First-principles data

Formula & Case & Theory & Remark & ⁷¹Ga QCC (C_Q) [MHz] & η (EFG) \\
\hline
amorphous InGaZnO4 of low density (4.75 g/cm³) & Ga atom (neighbours O at 1.95, 1.99 and 2.02 Å; H at 1.56 and 1.85 Å; nearest metal Ga at 2.94 Å; 1.56 Å from the defect) at an O vacancy holding two H (charge 0; as two H on metals; the missing O was bonded to 1 Ga and 2 Zn; nearest metals Ga at 1.8 Å, Zn at 2.0 Å, Zn at 2.8 Å, In at 2.9 Å and Ga at 3.7 Å) & HSE06 on r²SCAN geometries & such values missed their lab check; a learned potential made the glass & -38.8 & 0.85 \\